DFT results

[r2SCANh] Sr2Sn3O8 (P6_3mc): computed minimum direct band gap = 3.58 eV, computed electronic band gap Eg with SOC included = 3.49 eV, ρ = 5.48 g cm⁻³, energy relative to competing phases = 132 meV/atom
[HSE06] KNaSi2O5 (P2_1/c): computed minimum direct band gap = 6.42 eV
[HSE06] CaReN3 (C2/c): computed minimum direct band gap = 2.96 eV, computed electronic band gap Eg with SOC included = 2.80 eV
[HSE06] Sr2BiVO6 (Cmc2_1): computed minimum direct band gap = 4.19 eV